Simulation summary

Calculations on ordered Sn0.25Ge0.75 (Imm2, orthorhombic) with r²SCAN+D3(BJ) yield a volume of 25.4 Å³/atom.